{"formula": "Y2Ni4GeAs3", "sg": "P-4m2", "case": "substitutional Co impurity at the As site (5-fold site), 16.7% Co doping", "xc": "PBEsol", "DOS within ~0.4 eV of EF [states/eV per atom]": 0.674, "spin polarization ratio near the Fermi energy [%]": -18.65, "total spin magnetic moment of the cell [μB]": 2.548, "largest local spin magnetic moment μ_spin [μB]": 1.621}
{"formula": "Sc2GeSe(10-10) slab", "sg": "R-3m", "case": "4.4 Å thick film", "xc": "PBEsol", "specific surface energy [J/m2]": 1.2}
{"formula": "Zr2CuP", "sg": "Amm2", "case": "neutral Zr antisite on the Cu site, supercell of 28 atoms", "xc": "HSE06", "DOS within ~0.4 eV of EF [states/eV per atom]": 0.441}
{"formula": "Ta5Nb4Ru", "sg": "P4/mmm", "xc": "r²SCAN", "DOS within ~0.2 eV of EF [states/eV per atom]": 1.028}
{"formula": "La2Pd4Ga3Si", "sg": "C222", "xc": "optB88-vdW", "DOS within ~0.4 eV of EF [states/eV per atom]": 0.599}
{"formula": "MgAg2GeSe4", "sg": "I-4", "xc": "r²SCAN", "atomic volume [Å³/atom]": 26}
{"formula": "ordered Mg0.25Hg0.5Zn0.25Se", "sg": "I-42m", "xc": "PET-OMat-S (machine-learned potential)", "polycrystalline shear modulus in the Voigt-Reuss-Hill approximation [GPa]": 17.25, "E_Hill [GPa]": 45.89, "second-order elastic constant C11 [GPa]": 59.48, "second-order elastic constant C12 [GPa]": 38.33, "second-order elastic constant C13 [GPa]": 38.37, "second-order elastic constant C33 [GPa]": 56.89}
{"formula": "Zr3NbTi2Ge4", "sg": "Amm2", "xc": "SevenNet-0 (machine-learned potential)", "polycrystalline shear modulus in the Voigt-Reuss-Hill approximation [GPa]": 40.73, "E_Hill [GPa]": 110.8, "ω_max(Γ) of the simulation cell [1/cm]": 247.5, "energy relative to the composition-weighted average of Zr2TiGe2 and Nb2TiGe2 in their P4/mbm forms [meV atom⁻¹]": 2.904, "Poisson's ratio (Voigt–Reuss–Hill average)": 0.360, "vL (polycrystal) [km s⁻¹]": 5.229}
{"formula": "Ba4Zr3O10", "sg": "I4/mmm", "case": "substitutional Cs impurity at the Ba site (9-fold site), substituted fraction x = 1/8", "xc": "HISS", "calculated largest eigenvalue gap in the neighborhood of the Fermi level [eV]": 3.965, "calculated occupied-unoccupied gap [eV]": 0.000, "total spin magnetic moment of the cell [μB]": 1, "largest local spin magnetic moment μ_spin [μB]": 0.485}
{"formula": "GaAlS3(010) slab", "sg": "Pnma", "case": "5.3 Å thick film", "xc": "HISS", "remark": "doubtful: it includes the strain energy of another functional's geometry", "specific surface energy [J/m2]": 0.5}
{"formula": "CdGa4O7", "sg": "C2/c", "case": "substitutional Ni impurity at the Ga site (site 2 of 2), substituted fraction x = 1/8", "xc": "PBEsol", "energy of substitution [eV]": 4.0}
{"formula": "Pd3In7", "sg": "Im-3m", "xc": "BEEF-vdW", "DOS within ~0.4 eV of EF [states/eV per atom]": 0.234}
{"formula": "MgYTl", "case": "(10-10) surface slab, around 13 Å in thickness", "xc": "PBEsol", "lattice constant a [Å]": 4.600, "lattice parameter b [Å]": 7.459, "mean nearest-neighbor separation [Å]": 2.979, "thickness d from the bottommost to the topmost atom [Å]": 11.62}
{"formula": "PdAl2", "sg": "Fm-3m", "xc": "WC", "DOS within ~0.4 eV of EF [states/eV per atom]": 0.398}
{"formula": "Mg2SiO4(010) slab", "sg": "Fddd", "case": "4.7 Å thick film", "xc": "r2SCAN+D3(BJ)", "electron affinity [eV]": 3.2}
{"formula": "ordered Mg0.25Cd0.5Hg0.25Te", "sg": "R3m", "xc": "WC", "remark": "doubtful: it includes the strain energy of another functional's geometry", "E_form [eV/atom]": -0.4}